Calculated properties

We ran the study of adsorption in HSE06 (starting from r2SCAN's structures) on the (110) facet of hafnium titanium germanide (HfTi2Ge) (P4_2/n) and found that its E_ads(H) from HSE06 is -1.213 eV.

When the AgSbP2Te6(0001) surface (R-3) is calculated with the study of adsorption in HSE06 (starting from r2SCAN+rVV10's structures) (remark: at this coverage), the E_ads(H) from HSE06 is 0.75 eV.

We ran the study of adsorption in HSE06 (starting from r2SCAN's structures) on the (111) facet of holmium nickel silicide (Ho2NiSi3) (Fmmm) and found that its E_ads(H) from HSE06 is -0.44 eV, its energy of adsorption of CH3 from the Heyd–Scuseria–Ernzerhof (HSE06) functional is 0.24 eV and its ΔE_ads(H) − ΔE_ads(CH3) (HSE06) is -0.68 eV.

We ran the study of adsorption in HSE06 (starting from r2SCAN's structures) on the rhombohedral aluminum carbide(0001) surface (R-3m) (remark: at this coverage) and found that its E_ads(H) from HSE06 is 1.21 eV.

When the (001) facet of zincospiroffite (Zn2Te3O8) is calculated with the study of adsorption in HSE06 (starting from r2SCAN's structures), the E_ads(H) from HSE06 is 0.57 eV.

When the CuPt-ordered AlGaAs2(11-20) surface is calculated with the study of adsorption in HSE06 (starting from r2SCAN's structures), the E_ads(H) from HSE06 is 0.67 eV.

We ran the study of adsorption in HSE06 (starting from r2SCAN's structures) on the (110) facet of CuAlTe2 (copper aluminum ditelluride) (I-42d) (remark: at this coverage) and found that its E_ads(H) from HSE06 is 0.63 eV.

We ran the study of adsorption in HSE06 (starting from r2SCAN's structures) on the (121) facet of Cu3Au2 intermetallic (P4/m) and found that its E_ads(H) from HSE06 is -0.19 eV, its E_ads(S) from HSE06 is -0.90 eV and its HSE06 adsorption energy difference ΔE_H* − ΔE_S* is 0.71 eV.

When the (110) surface of Nb3Al2C (P4132) is calculated with the study of adsorption in HSE06 (starting from r2SCAN's structures), the E_ads(H) from HSE06 is -1.14 eV.

When the (0001) facet of Li3Ni2In3 intermetallic (R3m) is calculated with the study of adsorption in HSE06 (starting from r2SCAN's structures), the E_ads(H) from HSE06 is -0.87 eV, the energy of adsorption of CO from the Heyd–Scuseria–Ernzerhof (HSE06) functional is -1.92 eV and the ΔE_ads(H) − ΔE_ads(CO) (HSE06) is 1.05 eV.

When the (01-111) surface of SrSn3Se4 (R-3m) (slab: large) is calculated with the study of adsorption in HSE06 (starting from r2SCAN+rVV10's structures), the E_ads(H) from HSE06 is 1.16 eV.

We ran the study of adsorption in HSE06 (starting from r2SCAN+rVV10's structures) on the AlCdSbTe(11-20) surface (R3m) and found that its E_ads(H) from HSE06 is 0.40 eV.

We ran the study of adsorption in HSE06 (starting from r2SCAN's structures) on the (11-21) facet of zirconium osmium germanide (ZrOsGe) (P-62m) and found that its E_ads(H) from HSE06 is -1.419 eV.

When the (001) surface of HfTi2N (C2/m) is calculated with the study of adsorption in HSE06 (starting from r2SCAN's structures), the E_ads(H) from HSE06 is -1.56 eV, the E_ads(N) from HSE06 is -3.31 eV and the HSE06 adsorption energy difference ΔE_H* − ΔE_N* is 1.755 eV.

We ran the study of adsorption in HSE06 (starting from r2SCAN's structures) on the (0001) surface of 1T-NbS2 (P-3m1) and found that its E_ads(H) from HSE06 is 0.01 eV.

When the (111) facet of La2PdCu3 intermetallic (Fmmm) is calculated with the study of adsorption in HSE06 (starting from r2SCAN's structures), the E_ads(H) from HSE06 is -0.729 eV, the energy of adsorption of CO from the Heyd–Scuseria–Ernzerhof (HSE06) functional is -1.06 eV and the ΔE_ads(H) − ΔE_ads(CO) (HSE06) is 0.33 eV.

When the (100) facet of hafnium gallium antimonide (Hf3Ga2Sb) (Pbcm) is calculated with the study of adsorption in HSE06 (starting from r2SCAN's structures), the E_ads(H) from HSE06 is -0.959 eV, the energy of adsorption of CO from the Heyd–Scuseria–Ernzerhof (HSE06) functional is -2.03 eV and the ΔE_ads(H) − ΔE_ads(CO) (HSE06) is 1.08 eV.

We ran the study of adsorption in HSE06 (starting from r2SCAN+rVV10's structures) on the (10-10) surface of BaCu2Zn3 (P6/mmm) and found that its E_ads(H) from HSE06 is -0.32 eV.

When the (10-10) facet of zinc indium gallium oxide (Zn2InGaO5) (P6_3/mmc) is calculated with the study of adsorption in HSE06 (starting from r2SCAN's structures) (remark: at this coverage), the E_ads(H) from HSE06 is 0.23 eV.

We ran the study of adsorption in HSE06 (starting from r2SCAN's structures) on the (010) facet of zirconium niobium carbide (Zr2NbC3) (Pnma) and found that its E_ads(H) from HSE06 is -0.36 eV, its E_ads(N) from HSE06 is -0.07 eV and its HSE06 adsorption energy difference ΔE_H* − ΔE_N* is -0.291 eV.

When the ZnCu2SiTe3S(010) surface (Cm) is calculated with the study of adsorption in HSE06 (starting from r2SCAN's structures) (remark: at this coverage), the E_ads(H) from HSE06 is 0.65 eV.

When the (01-1) facet of potassium bismuth oxide (K4Bi2O5) (P-1) is calculated with the study of adsorption in HSE06 (starting from r2SCAN's structures) (remark: at this coverage), the E_ads(H) from HSE06 is 0.38 eV.

When the (103) surface of TiIr3Al2 (P4/mmm) is calculated with the study of adsorption in HSE06 (starting from r2SCAN's structures), the E_ads(H) from HSE06 is -1.15 eV, the E_ads(S) from HSE06 is -2.757 eV and the HSE06 adsorption energy difference ΔE_H* − ΔE_S* is 1.61 eV.

We ran the study of adsorption in HSE06 (starting from r2SCAN's structures) on the (100) facet of WMo7 intermetallic (P4/mmm) (remark: on one of two sides that nearly tie) and found that its E_ads(H) from HSE06 is -0.893 eV.

We ran the study of adsorption in HSE06 (starting from r2SCAN's structures) on the (110) facet of KPd4Sn2 intermetallic (I4/mcm) and found that its E_ads(H) from HSE06 is -0.84 eV, its energy of adsorption of CO from the Heyd–Scuseria–Ernzerhof (HSE06) functional is -1.856 eV and its ΔE_ads(H) − ΔE_ads(CO) (HSE06) is 1.02 eV.

We ran the study of adsorption in HSE06 (starting from r2SCAN's structures) on the (110) facet of RbNbO3 (rubidium niobate) (C2/m) and found that its E_ads(H) from HSE06 is 0.63 eV.

When the (001) surface of BaS3 (P-421m) (slab: large) is calculated with the study of adsorption in HSE06 (starting from r2SCAN+rVV10's structures), the E_ads(H) from HSE06 is 0.17 eV.

We ran the study of adsorption in HSE06 (starting from r2SCAN's structures) on the Tb3PSe2(010) surface (Immm) and found that its E_ads(H) from HSE06 is 0.25 eV.

When the In3PTe3(110) surface (Pmn2_1) is calculated with the study of adsorption in HSE06 (starting from r2SCAN+rVV10's structures), the E_ads(H) from HSE06 is 0.34 eV.

We ran the study of adsorption in HSE06 (starting from r2SCAN's structures) on the (010) surface of Ag2CdSiSeS3 (Cm) and found that its E_ads(H) from HSE06 is 1.14 eV.

We ran the study of adsorption in HSE06 (starting from r2SCAN's structures) on the (001) surface of ZrTa2N (P4/nmm) and found that its E_ads(H) from HSE06 is 0.123 eV.

We ran the study of adsorption in HSE06 (starting from r2SCAN's structures) on the PbGaO4B(101) surface (Pnma) and found that its E_ads(H) from HSE06 is 0.19 eV.